First-principles data

SnBi4S7 in No. 164 | r2SCAN+rVV10 | mean electron effective mass: 0.25 m_e
ordered Mg0.25Cd0.25Zn0.5Te in No. 8 | r2SCAN meta-GGA | mean electron effective mass: 0.13 m_e
B4PAsSb2 in No. 38 | GGA-PBEsol | mean electron effective mass: 0.31 m_e
NaZnCdAlSe3S in No. 1 | GGA-PBEsol | mean electron effective mass: 0.16 m_e